Calculated properties

Co0.77Hf0.17B0.06 metallic glass was studied in r2SCAN (remark: a learned potential made the glass), where its density equals 10.36 g/cm³, its mean coordination equals 12.2, its mean bond length equals 2.579 Å and its formation energy equals -0.0518 eV/atom. Within r2SCAN+rVV10, amorphous Si50Mg36Al14 oxide (remark: a learned potential made the glass) is found to have a density of 2.691 g/cm³, a Young's modulus of 94.7 GPa, a mean coordination of the cations of 4.33, a mean bond length of 1.809 Å and a formation energy of -3.01 eV/atom. Within a learned potential, a-Al0.56La0.2Ta0.18Si0.06O1.71 is found to have a density of 4.854 g/cm³, a number density of 75.80 atoms/nm³ and a mean coordination of the cations of 5.238. amorphous Hf83W17 oxide was studied in r2SCAN+rVV10 (remark: a learned potential made the glass), where its density equals 8.389 g/cm³, its Young's modulus equals 110 GPa, its mean coordination of the cations equals 6.06, its mean bond length equals 2.059 Å and its formation energy equals -3.39 eV/atom. Within r2SCAN, a-Zr–B (60 at.% Zr and 40 at.% B) (remark: a learned potential made the glass) is found to have a density of 6.033 g/cm³, a mean coordination of 11.1, a mean bond length of 2.813 Å and a formation energy of -0.329 eV/atom. a-SiOxNy (O:N = 63:37) was studied in r2SCAN+rVV10 (remark: a learned potential made the glass), where its density equals 2.624 g/cm³, its Young's modulus equals 131 GPa, its mean coordination of the cations equals 3.99, its mean bond length equals 1.677 Å and its formation energy equals -2.12 eV/atom. amorphous Si86Ca14 oxynitride with 25% N was studied in r2SCAN+rVV10 (remark: a learned potential made the glass), where its density equals 2.543 g/cm³, its Young's modulus equals 92.1 GPa, its mean coordination of the cations equals 4.26, its mean bond length equals 1.817 Å and its formation energy equals -2.47 eV/atom. a-Si0.53Al0.34Y0.13O1.765 was studied in r2SCAN+rVV10 (remark: a learned potential made the glass), where its density equals 2.887 g/cm³, its Young's modulus equals 85.0 GPa, its mean coordination of the cations equals 4.41, its mean bond length equals 1.809 Å and its formation energy equals -3.15 eV/atom.